DFT results

Compound & Space group & System & Functional & Remark & Result \\
\hline
hexagonal MoN & P63/mmc & neutral Mo monovacancy (site 2 of 2), 32-atom host supercell & revPBE & - & electronic density of states near the Fermi level (within about 0.4 eV) 0.403 states/eV per atom \\
orthorhombic Al4AgNiCo2 & Pmmm & - & PBEsol & - & electronic density of states near the Fermi level (within about 0.4 eV) 0.471 states/eV per atom; DOS spin polarization near EF -1.64 %; maximum local spin moment 0.497 μ_B \\
monoclinic VGaTe4 & P2/m & neutral Ga antisite on the Te site (next to 1 Ga and 2 V), 24-atom host supercell & optB88-vdW & - & electronic density of states near the Fermi level (within about 0.4 eV) 0.567 states/eV per atom; DOS spin polarization near EF -0.44 %; cell spin magnetic moment 1.079 μ_B; maximum local spin moment 1.691 μ_B \\
hexagonal WN & P63/mmc & Sn at the W position (site 1 of 2), 1/16 substitution & r2SCAN+rVV10 & - & electronic density of states near the Fermi level (within about 0.4 eV) 0.340 states/eV per atom \\
alpha-NiS & P63/mmc & - & PBE & - & electronic density of states near the Fermi level (within about 0.4 eV) 0.768 states/eV per atom \\
hexagonal VMoTe4 & P-6m2 & - & LDA & - & electronic density of states near the Fermi level (within about 0.4 eV) 0.420 states/eV per atom; DOS spin polarization near EF -14.35 %; maximum local spin moment 0.682 μ_B \\
tetragonal W2B & I4/mcm & neutral O at an interstitial site, biaxial ε∥ = -2% on (001), 24 atoms/cell & PBEsol & - & electronic density of states near the Fermi level (within about 0.4 eV) 0.506 states/eV per atom \\
orthorhombic TiHfN & Cmmm & Fe at the Ti position, 1/8 substitution & PBEsol & - & electronic density of states near the Fermi level (within about 0.4 eV) 0.547 states/eV per atom; DOS spin polarization near EF 2.39 %; cell spin magnetic moment 1.506 μ_B; maximum local spin moment 1.343 μ_B \\
monoclinic Sn4S4SeTe3 & Cm & neutral Se antisite on the Sn site (next to 4 S, 1 Se and 1 Te), 24-atom host supercell & r2SCAN+SOC & - & electronic density of states near the Fermi level (within about 0.4 eV) 0.174 states/eV per atom \\
rhombohedral PtTe & R-3m & Li at the Pt position, 1/14 substitution & PBE & - & electronic density of states near the Fermi level (within about 0.4 eV) 0.487 states/eV per atom \\
hexagonal WNbS4 & P-6m2 & P at the S position (next to 3 W), 1/16 substitution & PBE+D3(BJ) & doubtful & electronic density of states near the Fermi level (within about 0.4 eV) 0.468 states/eV per atom \\
triclinic ReMoS2Se2 & P1 & P at the S position (site 4 of 4), 1/8 substitution & PBE+D3(BJ) & - & electronic density of states near the Fermi level (within about 0.4 eV) 0.333 states/eV per atom \\
IrPtGeSi & Pm & under -1.5% of biaxial strain in the (001) plane (on the ordered crystal's own axes) & vdW-DF-C09 & - & electronic density of states near the Fermi level (within about 0.4 eV) 0.186 states/eV per atom \\
NiAs-type VP & P63/mmc & - & optB88-vdW & - & electronic density of states near the Fermi level (within about 0.4 eV) 0.724 states/eV per atom \\
cubic AuLi3 & Fm-3m & Ga at the Li position (next to 8 Li), 1/24 substitution & LDA & - & electronic density of states near the Fermi level (within about 0.4 eV) 0.332 states/eV per atom \\
cubic Si4Ge3C & P-43m & B at the Ge position, 1/12 substitution & GFN1-xTB (tight binding) & - & electronic density of states near the Fermi level (within about 0.4 eV) 0.226 states/eV per atom \\
rhombohedral PdRuSi4 & R-3m & Ge at the Si position (10-fold site), 1/16 substitution & PBEsol & - & electronic density of states near the Fermi level (within about 0.4 eV) 0.367 states/eV per atom \\
tetragonal ordered Hf0.75Zr0.25N & I4/mmm & neutral C at an interstitial site, 32-atom host supercell & WC & - & electronic density of states near the Fermi level (within about 0.4 eV) 0.282 states/eV per atom \\
ordered W0.5Mo0.5Te2 & - & sheet & PBEsol & - & electronic density of states near the Fermi level (within about 0.4 eV) 0.259 states/eV per atom \\
orthorhombic MoW2Nb & Pmmm & Ta at the Nb position, 25% Ta doping & revPBE & - & electronic density of states near the Fermi level (within about 0.4 eV) 0.443 states/eV per atom \\
cubic SnAgLi2 & Fm-3m & neutral Ag antisite on the Sn site, 32-atom host supercell & PBEsol+D3(BJ) & - & electronic density of states near the Fermi level (within about 0.4 eV) 0.300 states/eV per atom \\
face-centered cubic Ir & - & - & PBEsol & doubtful: the average over energy may be far from the value at the Fermi level itself, and can even change the other way & electronic density of states near the Fermi level (within about 0.4 eV) 0.862 states/eV per atom \\
Ir3In & Pm-3m & - & LAK & - & electronic density of states near the Fermi level (within about 0.4 eV) 0.899 states/eV per atom \\
rhombohedral ZrHfCN & R3m & Pb at the Hf position, 1/7 substitution & PBEsol & - & electronic density of states near the Fermi level (within about 0.4 eV) 0.248 states/eV per atom \\